Cu4Ti3Ge2 (10-10) (P-62m, No. 189), 10.6 Å thick layer | MACE-MPA-0 (machine-learned potential) | surface energy per unit area 1.84 J m-2
Zn4TeSe3 (R-3m) | rVV10 | elastic tensor component C33 29.22 GPa | elastic tensor component C44 7.87 GPa | maximum zone-centre vibrational frequency of the computational cell 202.2 cm⁻¹ | enthalpy of mixing ΔH_mix from the R-3m end members ZnTe and ZnSe 6.070 meV/atom | Poisson's ratio (Voigt–Reuss–Hill average) 0.271
GaCu4Y5 (110) (P4/mmm, No. 123), 4.9 Å thick layer | r²SCAN | WF 3.23 eV
Cr4InAlC2 (P-6m2), (11-20) surface, 5.7 Å film | PBEsol | calculated bandgap 0.00 eV
SnHfSe2Te2 (100) (C2/m, No. 12), 18.6 Å thick layer | HSE06 | DOS near E_F (about ±0.2 eV) 0.266 states/eV per atom
Fe3RhCo2 (P4/mmm) | PBEsol+SOC | net spin moment 2.15 μB per atom
Cd4SeTe3 (Pc, No. 7), S_Te (site 2 of 3), substitution level 1/12 | HSE06 (remark: doubtful: it includes the strain energy of another functional's geometry) | energy of substitution -0.19 eV
Al5Ga3P6As2 (Pm, No. 6), V_Al× (site 2 of 5), relative to the pure elements, supercell of 32 atoms | mBEEF (remark: doubtful: it includes the strain energy of another functional's geometry) | defect formation enthalpy ΔH_f 5.70 eV
ZnBa2Si2SO6 (P1, No. 1), two widely spaced dopants | PBEsol+D3 (remark: doubtful: it includes the strain energy of another functional's geometry) | energy of the pair relative to the two isolated defects 0.345 eV
BaSr3Sb2O (I4mm), (100) surface, 9.9 Å film | HSE06 | calculated bandgap 0.73 eV
Cu4Pd5 (110) (I4/mmm, No. 139), 22.7 Å thick layer | r²SCAN | DOS near E_F (about ±0.2 eV) 0.725 states/eV per atom
PtLaAs (P6_3/mmc, No. 194), B_i×, 24-atom simulation cell | r²SCAN | largest host-atom relaxation distance 0.595 Å